Computed values

(010) orthorhombic AuSY2 surface (#63), sites: 1
functional: RPA, on RPBE's structures
adsorption energy of S in the RPA: -1.25 eV

(10-10) trigonal Ga7Y2 surface (#164), sites: 1
functional: RPA, on RPBE's structures
adsorption energy of S in the RPA: -1.65 eV

rhodplumsite (Pb2Rh3S2), (0001) face, sites: 1
functional: RPA, on RPBE's structures
adsorption energy of S in the RPA: -0.95 eV

Au3InSb2 (Cmcm), (100) surface, sites: 1
functional: RPA, on RPBE's structures
remark: relaxed again to a volume 8% larger than its try's
adsorption energy of S in the RPA: 0.04 eV